Simulation summary

[r²SCAN ΔSCF on r²SCAN+rVV10 geometries] α-cristobalite SiO2(101) with 4.9 single silanols per nm², C atom (in C4H11OSi; bonded to 3 H and Si; one of 2 alike) of the adsorbed product of the step O-H* + SiMe3(OEt) → O-SiMe2(OEt)* + CH4, coverage 0.61 per nm² (remark: not checked against measurements; the product may have lower forms): core-level C 1s binding-energy shift (relative to C bonded to 3 H and Si in gaseous SiMe3(OEt)) = 0.32 eV, initial-state part of the C 1s shift (relative to C bonded to 3 H and Si in gaseous SiMe3(OEt)) = 0.84 eV, final-state (screening) part of the C 1s shift (relative to C bonded to 3 H and Si in gaseous SiMe3(OEt)) = -0.52 eV
[RPBE ΔSCF on r²SCAN+rVV10 geometries] clean Ru(0001), C atom (bonded to 3 H and N; one of 3 alike) of intact adsorbed NMe3, coverage 0.99 per nm² (remark: not checked against measurements): core-level C 1s binding-energy shift (relative to C bonded to 3 H and N in gaseous NMe3, after adding the adsorbate-free surface's work function) = -0.86 eV
[r²SCAN ΔSCF on r²SCAN+rVV10 geometries] amorphous HfO2 with 6.7 OH per nm², C atom (bonded to H, O and 2 C) of intact adsorbed iPrOH, coverage 0.84 per nm² (remark: not checked against measurements; one small patch, and a learned potential made the glass): core-level C 1s binding-energy shift (relative to C bonded to H, O and 2 C in gaseous iPrOH) = -0.89 eV, initial-state part of the C 1s shift (relative to C bonded to H, O and 2 C in gaseous iPrOH) = 0.55 eV, final-state (screening) part of the C 1s shift (relative to C bonded to H, O and 2 C in gaseous iPrOH) = -1.44 eV